Task: estimate the r2SCAN+rVV10 result for a full inhibitor layer of bis(dimethylamino)dimethylsilane (bound by SiMe2(NMe2)2 → SiC4H12N* + C2H6N*) on bare tungsten(110) (A = 1.48 nm², θ = 1.3 molecules nm⁻²).
Answer: average length of the Si–W bonds anchoring the molecules to the surface 2.73 Å, average length of the N–W bonds anchoring the molecules to the surface 2.28 Å, mean Bader charge summed over the atoms of a molecule's largest adsorbed fragment -0.38 e and change in surface dipole moment per simulation cell from the uninhibited surface (positive when its positive end faces outward) 1.54 e Å